Calculated properties

Task: estimate the binary-encounter-Bethe (BEB) theory on G0W0 levels//ωB97X-D3(BJ) result for gaseous InCl(NEtMe) (name: chloro(ethylmethylamido)indium) (remark: not checked against measurements).
Answer: total electron-impact ionization cross section at 70 eV 19.7 Å², total electron-impact ionization cross section at 100 eV 19.1 Å², total electron-impact ionization cross section at 200 eV 15.1 Å², total electron-impact ionization cross section at 500 eV 8.94 Å² and total electron-impact ionization cross section at 1000 eV 5.45 Å²

Task: estimate the optB88-vdW//rev-vdW-DF2 result for CH2OH on Rh(211) at an initial Cp coverage of 1.7 nm⁻² (A = 1.78 nm²) (remark: the same calculation in rev-vdW-DF2 missed its lab check on clean surfaces; the search may have missed a lower arrangement of the layer).
Answer: formation energy (against CH4(g), H2O(g) and H2(g)) 0.63 eV

Q: What does RPBE on r2SCAN geometries give for an extra Nb atom in amorphous TaC (relaxed from the largest voids, mean over sites) (remark: not checked against measurements; a learned potential made the glass; an estimate, as the glass settled further at some sites; the glass settled further at some sites)?
A: The solution energy (against bulk Nb) is -1.27 eV.

Q: What does optB88-vdW//rev-vdW-DF2 give for the reaction Ir(C2H4)2(acac)* → Ir(CH3C(O)CC(CH3)O)(C2H4)2* + H* on Ir(211) precovered with 2.2 Si per nm² (1.82 nm² cell, acac: acetylacetonate) (remark: the same calculation in rev-vdW-DF2 missed its lab check on clean surfaces' barriers; an adsorbed state may be short-lived)?
A: The activation barrier from the adsorbed reactant is 0.79 eV.

Task: estimate the r²SCAN result for Pd solute at the bcc Mo Σ5 (001) twist grain boundary (lowest-energy site, one solute atom per 0.99 nm²).
Answer: shortest Pd-Mo distance from the solute 2.53 Å, Bader charge of the Pd solute -0.92 e and Voronoi volume of the Pd solute 16.5 Å³

Task: estimate the r2SCAN on r2SCAN+rVV10 geometries result for a surface O atom (bonded to 3 Zr, and to Sn of the adsorbate; 0.4 Å below the adsorbate-free surface's top heavy atom) beside intact adsorbed Sn(NMe2)4 on clean monoclinic ZrO2(-111) slab (surface concentration Γ = 0.75 nm⁻²).
Answer: Bader charge of O (ground state) -1.37 e and Bader charge of O (with the core hole, counting its charge) -0.85 e

Q: What does PBEsol on HSE06 geometries give for Hf on the Ga site neighboring Li on the Ga site in beta-gallium sesquioxide (C2/m) (charge 0, spin 1/2, on the Ga site with 6 O at a mean 2.00 Å and the Ga site with 6 O at a mean 2.00 Å, about C1 symmetry, nucleus: Ga with 6 O at 1.93 to 2.06 Å, 2.06 Å from the atom with the most spin)?
A: The quadrupole coupling eQVzz/h of ⁶⁹Ga is 13.8 MHz and the net spin on the atom (in its Voronoi cell) is -0.005 electrons.

Task: estimate the r²SCAN result for an interstitial Na atom in nickel disilicide (NiSi2) (Fm-3m) (remark: not checked against measurements).
Answer: solution energy (against bulk Na) 3.48 eV

Task: estimate the HSE06 result for Ir on the Ti site in tetragonal strontium titanium trioxide (I4/mcm) (charge +1, spin 1, about C1 symmetry, nucleus: O with 1 Ir at 1.96 Å, 1 Ti at 2.00 Å and 2 Sr at 2.65 to 2.75 Å, 1.96 Å from the atom with the most spin, mean of 2 alike) (remark: some of the distortion may be the host's own).
Answer: net p spin on the atom (in its PAW sphere) 0.045 electrons

Task: estimate the RPBE ΔSCF on r2SCAN+rVV10 geometries result for a Cl atom (in Cl3Hf; bonded to Hf; one of 2 alike) of reacted HfCl4 (split into Cl3Hf (on O and W) and Cl (on W)) on half-monolayer (2×1) phase of O in triply coordinated sites on W(110) (surface concentration Γ = 0.88 nm⁻²) (remark: its lab check passed, but had no case like this; other products may be lower).
Answer: core-level Cl 2p3/2 binding energy (from the Fermi level, calibrated to one measured line) 198.70 eV

Q: What does PBEsol give for H diffusion along the coincidence interface of Ru(0001) with Ta-terminated WC-type TaN(0001) (16:13 heterointerface supercell, azimuthal angle 13.9°, misfit strain of 2.2% and 2.2% accommodated in TaN) (remark: the same calculation in r2SCAN missed its lab check; an idealized interface)?
A: The energy of the substitutional H above the most stable state of H there is 1.47 eV and the energy of the interstitial H above the most stable state of H there is 0.00 eV.

Q: What does PBE0-D3(BJ)//ωB97X-D3(BJ) give for the gas-phase dissociative electron attachment e⁻ + ScH(NMe2)2 → Sc(NMe2)2⁻ + H (remark: not checked against measurements)?
A: The thermochemical threshold energy at 0 K is 2.56 eV.

Task: estimate the transition-state theory on r2SCAN+rVV10 result for a single Ag adatom on hydroxylated α-Al2O3(0001), with 15.3 bridging OH per nm² (remark: this method missed its lab check on barriers).
Answer: rate per path of hopping in the second easiest direction (25 °C) 680000 s⁻¹, rate per path of hopping in the second easiest direction (100 °C) 1.3e+07 s⁻¹, rate per path of hopping in the second easiest direction (250 °C) 3.7e+08 s⁻¹ and rate per path of hopping in the second easiest direction (400 °C) 2.4e+09 s⁻¹

Task: estimate the ωB97X-D3(BJ) result for the pre-reactive complex for the protonolysis reaction Ru(NH2)2F3 + NH3 → Ru(NH2)3F2 + HF in the gas phase (spin multiplicity 2).
Answer: H-F distance (bond that the reaction forms) 2.13 Å and H-F Mayer bond order (bond that the reaction forms) 0.02

Task: estimate the r2SCAN ΔSCF result for non-crystalline In–Ga–Zn oxide with [In]:[Ga]:[Zn] = 2:3:1 (defect-free, melt-quenched sample 6) (remark: such values missed their lab check; a learned potential made the glass).
Answer: change in the mean binding-energy difference O 1s less In 3d (relative to crystalline In2O3) 0.22 eV, change in the mean binding-energy difference O 1s less Ga 2p (relative to crystalline β-Ga2O3) -0.28 eV and change in the mean binding-energy difference O 1s less Zn 2p (relative to crystalline ZnO) -0.37 eV

Task: estimate the PBEsol (partly with r2SCAN force constants) + T-matrix result for substitutional vanadium in diamond-cubic germanium (Fd-3m) (q = -1, 2 unpaired spins) (remark: not checked against measurements; leaves out scattering by the defect's spin or reorientation; from a small supercell, whose images affect the defect strongly; the host's gap nearly or wholly closes in this functional).
Answer: lowest resonant phonon-scattering frequency (sharp or broad, from the scattering phase shifts) 1.9 THz

Task: estimate the rev-vdW-DF2 result for Nb in place of one Ni atom 0.7 Å below the Ni-terminated δ-Ni2Si(100) surface (axes b < a < c) (remark: this method missed its lab check on pure metals; the clean slab may be magnetic; a host atom moved far off its site).
Answer: substitution energy (Nb taken from solid Nb, Ni returned to ferromagnetic solid Ni) 1.37 eV

Task: estimate the r2SCAN on HSE06 geometries result for vanadium on the B site in cubic boron nitride (charge state 0, S = 1, approximately Td symmetry).
Answer: net spin on all the B atoms 0.14 electrons, net spin on all the N atoms 0.09 electrons and net spin on all the V atoms 1.76 electrons

Q: What does HISS give for H at an interstitial site in amorphous In-Ga-Sn oxide (In:Ga:Sn = 4:1:1 at. ratio) (155-atom model no. 4) (remark: a learned potential made the glass; not checked against measurements)?
A: The transition level below conduction band (+1/-1, between each charge's most stable site, counting only the hydride at -1) is -0.95 eV and the transition level below conduction band (+1/-1, between each charge's most stable site) is -0.80 eV.

Q: What does HSE06 on r2SCAN geometries give for an O atom (bonded to 1 Ga and 2 Zn; 3.70 Å from the defect) at an O vacancy holding one H (charge +1; as H on metal; the missing O was bonded to 1 Ga and 3 Zn; nearest metals Zn at 2.0 Å, Zn at 2.0 Å, Ga at 2.1 Å, Zn at 2.1 Å and Ga at 3.2 Å) in amorphous gallium zinc oxide with an atomic Ga:Zn ratio of 1:1 (remark: such values missed their lab check; a learned potential made the glass)?
A: The quadrupole coupling C_Q of ¹⁷O is 3.13 MHz.

Task: estimate the r2SCAN molecular dynamics result for one impact of a neutral 4 eV Xe atom on Pt(111) without adsorbates (target at 0 K, bombarded at 45° to the normal, line of incidence 0.89 and 1.11 Å from two Pt atoms in the top surface plane, depth zero at the highest host atom, negative on the vacuum side) (remark: one trajectory, not a mean).
Answer: gain in potential energy (at 400.4 fs) 0.77 eV

Task: estimate the r2SCAN+rVV10 result for hexafluoroacetylacetone (enol) adsorbed on a free monolayer of WSe2 (associative (non-dissociative) adsorption at 0.66 nm⁻²) (remark: not checked against measurements).
Answer: adsorption energy (negative if bound) -0.58 eV

Q: What does PBEsol give for N/Ta(100) (single adatom) (remark: the same calculation in r2SCAN+rVV10 missed its lab check on barriers)?
A: The hopping diffusion barrier in the easiest direction is 1.584 eV.

Task: estimate the RPBE//rev-vdW-DF2 result for the reaction AlCpCl* → Al(Cp)* + Cl* on Al-terminated D023-ZrAl3(110) (remark: this method puts whole depositions too far uphill).
Answer: reaction energy (each species adsorbed separately) -0.23 eV

Q: What does HSE06-D3(BJ)//r2SCAN+rVV10 with a ωB97M-V cluster correction give for the reaction O-H* + O-Ga(OH)2* → (O)2Ga(OH)* + H2O (condensation; following O-H* + GaMe3 → O-GaMe2* + CH4 and then O-GaMe2* + H2O → O-GaMe(OH)* + CH4 and then O-GaMe(OH)* + H2O → O-Ga(OH)2* + CH4; the grafted Ga is bonded to one O and one OH of the surface) on OH-terminated amorphous SiO2 (4.1 OH nm⁻²) (simulation cell of area 1.45 nm²) (remark: not checked against measurements; one patch of a glass that a learned potential made)?
A: The activation barrier is 0.50 eV, the reverse barrier (from the adsorbed products) is 0.85 eV and the overall barrier (largest rise from any state to a later one, desorption included) is 1.05 eV.

Task: estimate the r²SCAN result for the F-43m phase of AlSb with Te-for-Sb substitution at 6.25% of the Sb positions (doping level 1.1×10²¹ cm⁻³) (periodic doping, neutral charge state, lattice vectors held at pristine r2SCAN+rVV10 values, SOC off) (remark: the same calculation in HSE06 missed its lab check).
Answer: optical effective mass (undoped host with as many electrons in rigid bands) 0.414 m_e and unscreened plasma energy (undoped host with as many electrons in rigid bands) 1.89 eV

Task: estimate the HSE06 on r2SCAN+rVV10 geometries result for anatase TiO2 with 1 La for Ti and 1 Sb for Ti in 16 formula units (lowest arrangement found, stress-free, space group P1) (remark: not checked against measurements; functionals give different space groups).
Answer: computed band gap 3.6 eV

Task: estimate the PW6B95-D3(BJ)//ωB97X-D3(BJ) result for the pre-reactive complex for the protonolysis reaction Mo(OH)2F4 + H2O → Mo(OH)3F3 + HF in the gas phase (spin-zero state) (remark: not checked against measurements).
Answer: enthalpy at 298 K relative to the separated reactants -43.7 kJ/mol

Task: estimate the PW6B95-D3(BJ)//ωB97X-D3(BJ) result for the gas-phase protolysis TiCpCl3 + HBr → TiCpBrCl2 + HCl (remark: the same calculation in ωB97M-V missed its lab check on activation energies).
Answer: activation enthalpy at 298 K (from separated reactants, singlet path) 46.6 kJ/mol

Task: estimate the RPBE//r2SCAN+rVV10 result for the ligand transfer F* + HBr → Br* + HF, which hands Br to a top Hf atom (originally bonded to 5 F and 3 O) on fluorinated m-HfO2(-111), F areal density 18.3 × 10¹⁴ cm⁻² (cell area 1.31 nm²) (remark: not checked against measurements; a surface atom is also pulled from its site; other bonds change too; the product has a lower form; the starting site has a lower form; the surface is metastable, as it has a lower form).
Answer: reaction energy (from the separated reactants to the separated products) -0.38 eV and desorption energy of the gaseous product 0.19 eV

Q: What does ωB97M-V/C-PCM//B3LYP-D4 give for the aqueous cleavage of the Zn-O bond of Zn(OH)(H2O)2-OZn(OH)(H2O)2 (a cluster model of an oxide of In, Ga, Zn or Sn, such as IGZO or ITO) by HO2⁻ (keeping its O-O bond) (3 further explicit waters, etchant at 1 mol/L, a path on which the metal first binds the new group) (remark: this method missed its lab check; the metal has fewer neighbors than in many solids, so may react far more easily than its film; the metal may hold too few waters; ωB97M-V's barriers on metals are below measured ones; forms with a further bridge, which can be much lower, were left out)?
A: The Gibbs energy barrier at 25 °C (largest rise from the reactants or any minimum reached first) is 38.4 kJ/mol and the log10 of the Eyring rate per bond in s⁻¹ (25 °C, 1 mol/L of etchant) is 6.1.

Task: estimate the r2SCAN+rVV10 result for wurtzite Al0.75Sc0.25N with substitutional Hf (4.17% of cations) and substitutional C (4.17% of anions) (σ = 0, Al34Sc12Hf2C2N46 SQS (one configuration), lowest path found for P reversal of 48 f.u., no constraint on the path) (remark: not checked against measurements).
Answer: switching barrier 62.3 meV per formula unit